HISS predicts that the complex formed by a lanthanum-on-hafnium substitution and a carbon-on-oxygen substitution in monoclinic HfO2 [P21/c, No. 14] (on the O site with 3 Hf neighbours at a mean 2.08 Å, net spin 0 μB at charge +3 and 1 μB at charge +2) (remark: it has rearranged away from the named sites; such barriers missed their lab check, and real ones can be far lower) has a Marcus capture barrier (electron capture at charge +3) of 0.35 eV. DD-r2SCAN predicts that the complex formed by hydrogen at an interstitial site and a titanium-on-silicon substitution in 4H-SiC (on the quasi-cubic site of Si, net spin 0 μB at charge +1 and 1 μB at charge 0) (remark: one charge is never the lowest (negative U); other motions may carry the capture; one vibration describes it poorly; such barriers missed their lab check, and real ones can be far lower) has a Marcus capture barrier (hole capture at charge 0) of 0.97 eV.